Simulation summary

Crystal & System & Theory & Remark & Result \\
\hline
surface reaction SiH2Cl2* → SiH2Cl* + Cl* on the (110) face of CsCl-type RuSi with mixed Ru–Si termination and 3.1 preadsorbed PF3 per nm² & 0.97 nm² surface supercell & harmonic transition-state theory on r²SCAN+rVV10//rev-vdW-DF2 & the same calculation in rev-vdW-DF2 missed its lab check on clean surfaces' barriers; it may split as it lands; the barrier may be too high, as the path starts above the reactants' lowest state & log10 of the forward rate constant in s⁻¹ (200 °C) 3.6; log10 of the forward rate constant in s⁻¹ (300 °C) 5.2; log10 of the forward rate constant in s⁻¹ (400 °C) 6.2 \\
the reaction Ru(dmbd)(CO)3* → Ru(CO)3* + dmbd* on Ru(10-15) precovered with 11.8 H per nm² & 1.69 nm² cell, dmbd: 2,3-dimethylbutadiene & harmonic transition-state theory on r²SCAN+rVV10//rev-vdW-DF2 & the same calculation in rev-vdW-DF2 missed its lab check on clean surfaces' barriers; an adsorbed state may be short-lived; it may split as it lands; DFT didn't follow the whole path; may be too fast, as any rise to the separated fragments isn't counted & log10 of the forward rate constant in s⁻¹ (200 °C) 4.2; log10 of the forward rate constant in s⁻¹ (300 °C) 5.5; log10 of the forward rate constant in s⁻¹ (400 °C) 6.4 \\
surface reaction Ti(N(CH3)2)4(a) → Ti(N(CH3)2)3(a) + N(CH3)2(a) on Si-terminated C54-TiSi2(111) with a preadsorbed I density of 5.5 nm⁻² & 1.82 nm² surface supercell & harmonic transition-state theory on optB88-vdW//rev-vdW-DF2 & the same calculation in rev-vdW-DF2 missed its lab check on clean surfaces' barriers; the barrier may be too high, as the path starts above the reactants' lowest state; the layer rearranges into a higher form than its reference, and a lower one may exist; may be too fast, as any rise to the separated fragments isn't counted & log10 of the forward rate constant in s⁻¹ (200 °C) 5.6; log10 of the forward rate constant in s⁻¹ (300 °C) 6.4; log10 of the forward rate constant in s⁻¹ (400 °C) 6.9 \\
SiHF2(ads) → SiHF(ads) + F(ads) on Ti5Si3(0001) with mixed Si/Ti termination & - & harmonic transition-state theory on RPBE//rev-vdW-DF2 & the program warned about an electronic state; the barrier may be too low, as DFT didn't follow the whole path & log10 of the forward rate constant in s⁻¹ (200 °C) 8.8; log10 of the forward rate constant in s⁻¹ (300 °C) 9.5; log10 of the forward rate constant in s⁻¹ (400 °C) 10.1; log10 of the backward rate constant in s⁻¹ (300 °C, per site at unit coverages) 5.2 \\
the reaction Ti(CH3)(NH3)Cp2* → Ti(NH3)Cp2* + CH3* on N/Ti-terminated TiN(100) & - & harmonic transition-state theory on rev-vdW-DF2 & this method missed its lab check on barriers; only an estimate, as no saddle converged & log10 of the forward rate constant in s⁻¹ (200 °C) 7.3; log10 of the forward rate constant in s⁻¹ (300 °C) 8.4; log10 of the forward rate constant in s⁻¹ (400 °C) 9.1; log10 of the backward rate constant in s⁻¹ (300 °C, per site at unit coverages) 6.5 \\
W(CH3)6* → W(CH2)(CH3)5* + H* on the Si-terminated tetragonal WSi2(112) surface with 4.8 CH3/nm² preadsorbed & 1.24 nm² surface supercell & harmonic transition-state theory on r²SCAN+rVV10//rev-vdW-DF2 & the same calculation in rev-vdW-DF2 missed its lab check on clean surfaces' barriers; a lower path, on which other bonds change too, may exist; may be too fast, as any rise to the separated fragments isn't counted & log10 of the forward rate constant in s⁻¹ (200 °C) -10.5; log10 of the forward rate constant in s⁻¹ (300 °C) -6.4; log10 of the forward rate constant in s⁻¹ (400 °C) -3.5; log10 of the reaction probability per collision from the gas (300 °C, if the layer doesn't block it) -20.1 \\
the reaction CCH2CHCCCHCHC* + O* → CCHCHCCCHCHC* + OH* on Ir(100) & - & harmonic transition-state theory on RPBE//rev-vdW-DF2 & a much lower path may exist & log10 of the forward rate constant in s⁻¹ (200 °C, per site at unit coverages) 2.5; log10 of the forward rate constant in s⁻¹ (300 °C, per site at unit coverages) 4.4; log10 of the forward rate constant in s⁻¹ (400 °C, per site at unit coverages) 5.8; log10 of the backward rate constant in s⁻¹ (300 °C, per site at unit coverages) 2.9 \\
elementary step Co(CO)2(NO)* + * → Co(CO)(NO)* + CO* on Co(0001) & - & harmonic transition-state theory on r²SCAN+rVV10//rev-vdW-DF2 & the same calculation in rev-vdW-DF2 missed its lab check on barriers; a ligand is bound by another atom than usual & log10 of the forward rate constant in s⁻¹ (200 °C) 5.9; log10 of the forward rate constant in s⁻¹ (300 °C) 7.2; log10 of the forward rate constant in s⁻¹ (400 °C) 8.0 \\
surface reaction SiH3Cl* → SiH2Cl* + H* over Si-terminated CoSi2(111) with a preadsorbed ethylcyclopentadienyl density of 3.4 per nm² & 1.49 nm² surface supercell & harmonic transition-state theory on RPBE//rev-vdW-DF2 & the layer has a lower arrangement that the search missed; DFT didn't follow the whole path; the reactant is unbound in this method, so this means little & log10 of the forward rate constant in s⁻¹ (200 °C) -9.6; log10 of the forward rate constant in s⁻¹ (300 °C) -6.0; log10 of the forward rate constant in s⁻¹ (400 °C) -3.5 \\
the reaction HCOOH* → HCOO* + H* on Mo(321) precovered with 6.3 Br per nm² & 1.11 nm² cell & harmonic transition-state theory on r²SCAN+rVV10//rev-vdW-DF2 & the same calculation in rev-vdW-DF2 missed its lab check on clean surfaces' barriers & log10 of the forward rate constant in s⁻¹ (200 °C) 10.4; log10 of the forward rate constant in s⁻¹ (300 °C) 11.0; log10 of the forward rate constant in s⁻¹ (400 °C) 11.4; log10 of the backward rate constant in s⁻¹ (300 °C, per site at unit coverages) 0.9 \\
Ta(HF)(NH)* → Ta(NH)* + HF* on TaN(10-11) (ε phase, N-term.) & - & harmonic transition-state theory on r²SCAN+rVV10//rev-vdW-DF2 & the same calculation in rev-vdW-DF2 missed its lab check on barriers; freeing the products takes more than this barrier; a reactant or product has no intact minimum; further bonds break past the saddle & log10 of the forward rate constant in s⁻¹ (200 °C) 10.5; log10 of the forward rate constant in s⁻¹ (300 °C) 10.9; log10 of the forward rate constant in s⁻¹ (400 °C) 11.2 \\
the reaction BH2N(C(CH3)(NCH3))(CH3)* → BHN(C(CH3)(NCH3))(CH3)* + H* on Rh(111) & - & harmonic transition-state theory on r²SCAN+rVV10//rev-vdW-DF2 & the same calculation in rev-vdW-DF2 missed its lab check on barriers; a lower, chelated state may have been missed; the slab's lower magnetic state isn't used & log10 of the forward rate constant in s⁻¹ (200 °C) 13.0; log10 of the forward rate constant in s⁻¹ (300 °C) 13.1; log10 of the forward rate constant in s⁻¹ (400 °C) 13.1 \\
reaction AlH2(dmap)* → AlH2* + dmap* on Al/Cu-terminated η2-CuAl(001) (axes b < c < a) & dmap: 1-dimethylamino-2-propoxide & harmonic transition-state theory on optB88-vdW//rev-vdW-DF2 & the same calculation in rev-vdW-DF2 missed its lab check on barriers & log10 of the forward rate constant in s⁻¹ (200 °C) -3.5; log10 of the forward rate constant in s⁻¹ (300 °C) -0.4; log10 of the forward rate constant in s⁻¹ (400 °C) 1.8; log10 of the backward rate constant in s⁻¹ (300 °C, per site at unit coverages) 3.5; log10 of the reaction probability per collision from the gas (300 °C) 0.0 \\
Rh(C2H4)2* → Rh(C2H4)* + C2H4* on AlCl-precovered (5.9 nm⁻²) Al/Rh-terminated RhAl(110) & 1.01 nm² surface supercell & harmonic transition-state theory on r²SCAN+rVV10//rev-vdW-DF2 & the same calculation in rev-vdW-DF2 missed its lab check on clean surfaces' barriers; the barrier may be too high, as the path starts above the reactants' lowest state; the layer rearranges into a higher form than its reference, and a lower one may exist; the barrier may be too low, as DFT didn't follow the whole path & log10 of the forward rate constant in s⁻¹ (200 °C) -16.4; log10 of the forward rate constant in s⁻¹ (300 °C) -11.2; log10 of the forward rate constant in s⁻¹ (400 °C) -7.5 \\
the reaction CH3CNCH3* → CH3NCCH2* + H* on Al-terminated Ni2Al3(10-11) & - & harmonic transition-state theory on RPBE//rev-vdW-DF2 & - & log10 of the forward rate constant in s⁻¹ (200 °C) 1.4; log10 of the forward rate constant in s⁻¹ (300 °C) 3.4; log10 of the forward rate constant in s⁻¹ (400 °C) 4.9; log10 of the backward rate constant in s⁻¹ (300 °C, per site at unit coverages) -0.6 \\
reaction Ru(Me-amd)2(CO)2* → Ru(Me-amd)2(CO)* + CO* on Al/Ru-terminated RuAl(110) & Me-amd: N,N'-dimethylacetamidinate & harmonic transition-state theory on r²SCAN+rVV10//rev-vdW-DF2 & the same calculation in rev-vdW-DF2 missed its lab check on barriers; the barrier may be too low, as DFT didn't follow the whole path; the slab's lower magnetic state isn't used & log10 of the forward rate constant in s⁻¹ (200 °C) 11.3; log10 of the forward rate constant in s⁻¹ (300 °C) 11.6; log10 of the forward rate constant in s⁻¹ (400 °C) 11.9; log10 of the backward rate constant in s⁻¹ (300 °C, per site at unit coverages) 5.2; log10 of the reaction probability per collision from the gas (300 °C) 0.0 \\